Crystal; Symmetry; System; Functional; Remark; Result; experiment
InBNP; No. 156; -; PBE+D3; doubtful; "stiffness matrix element C44 51.47 GPa; Poisson's ratio (Hill) 0.255; speed of sound (longitudinal, polycrystalline) 6.749 km s⁻¹; transverse acoustic velocity v_T in polycrystalline form 3.870 km s⁻¹; Debye temperature derived from elastic moduli 531.6 K"; -
Li₂MgMnPd₄; No. 166; -; PET-OMat-S (machine-learned potential); -; "stiffness matrix element C44 29.89 GPa; Poisson's ratio (Hill) 0.334; speed of sound (longitudinal, polycrystalline) 4.327 km s⁻¹; transverse acoustic velocity v_T in polycrystalline form 2.162 km s⁻¹; Debye temperature derived from elastic moduli 295.7 K"; -
ordered ZrS₁.₅Se₀.₅; No. 156; -; PET-OMat-S+D3(BJ) (machine-learned potential); -; stiffness matrix element C44 14.40 GPa; -
ordered AlP₀.₅As₀.₂₅Sb₀.₂₅; No. 160; -; GFN1-xTB (tight binding); -; "stiffness matrix element C44 4.24 GPa; Poisson's ratio (Hill) 0.414; calculated Vickers hardness (empirical relation) 1.922 GPa; speed of sound (longitudinal, polycrystalline) 5.021 km s⁻¹; transverse acoustic velocity v_T in polycrystalline form 1.926 km s⁻¹; Debye temperature derived from elastic moduli 231.5 K"; -
SrHg; Pm-3m; -; PBE+D3; -; "stiffness matrix element C44 19.12 GPa; Poisson's ratio (Hill) 0.260; speed of sound (longitudinal, polycrystalline) 2.620 km s⁻¹; transverse acoustic velocity v_T in polycrystalline form 1.492 km s⁻¹; Debye temperature derived from elastic moduli 156.8 K"; -
ZnLa2P2Te; P-6m2; -; PBE; -; stiffness matrix element C44 -1.35 GPa; -
SnSi₂Ge₃; No. 119; -; GFN1-xTB (tight binding); -; stiffness matrix element C44 35.99 GPa; -
ordered Ge₀.₂Si₀.₈C; No. 156; lattice parameters set to SnSi₄C₅ values; PET-MAD-S 1.6 (machine-learned potential); -; stiffness matrix element C44 139.0 GPa; -
V₄Au₅; No. 139; -; PET-MAD-S 1.6 (machine-learned potential); -; "stiffness matrix element C44 70.60 GPa; Poisson's ratio (Hill) 0.424"; -
GaBNSb; No. 187; -; PBE+D3(BJ); -; stiffness matrix element C44 10.24 GPa; -
TiC; Fm-3m; on the lattice of HfC; PBE; -; "stiffness matrix element C44 138.3 GPa; Poisson's ratio (Hill) 0.149; speed of sound (longitudinal, polycrystalline) 7.574 km s⁻¹; transverse acoustic velocity v_T in polycrystalline form 4.866 km s⁻¹; Debye temperature derived from elastic moduli 688.7 K"; unstrained TiC (phase not stated): Poisson's ratio 0.19 (near-stoichiometric)
In₂Ga₃AlSb₆; No. 156; -; r2SCAN; -; "stiffness matrix element C44 23.04 GPa; Poisson's ratio (Hill) 0.259; calculated Vickers hardness (empirical relation) 4.228 GPa; speed of sound (longitudinal, polycrystalline) 4.018 km s⁻¹; transverse acoustic velocity v_T in polycrystalline form 2.291 km s⁻¹; Debye temperature derived from elastic moduli 241.2 K"; -
face-centered cubic titanium; -; -; LDA; -; "stiffness matrix element C44 53.96 GPa; Poisson's ratio (Hill) 0.388; speed of sound (longitudinal, polycrystalline) 5.784 km s⁻¹; transverse acoustic velocity v_T in polycrystalline form 2.470 km s⁻¹; Debye temperature derived from elastic moduli 329.1 K"; "Ti (P63/mmc): Poisson's ratio 0.34 (>99% pure), transverse speed of sound 3182 m/s (293 K); Ti (hcp, P63/mmc): longitudinal speed of sound 6260 m/s; Ti (phase not stated): Debye temperature 420 K (calorimetric, from low-temperature heat capacity)"
ZnGeSi2P4; I-4; -; MACE-MPA-0 (machine-learned potential); doubtful: it relaxed to a cell whose proportions differ from the given one's by over 8%; stiffness matrix element C44 11.02 GPa; -
InGaS₃; No. 194; -; SevenNet-0 (machine-learned potential); -; stiffness matrix element C44 29.03 GPa; -
YScN₂; No. 123; -; MACE-MPA-0 (machine-learned potential); -; "stiffness matrix element C44 149.0 GPa; Poisson's ratio (Hill) 0.192; speed of sound (longitudinal, polycrystalline) 8.597 km s⁻¹; transverse acoustic velocity v_T in polycrystalline form 5.310 km s⁻¹; Debye temperature derived from elastic moduli 736.1 K"; -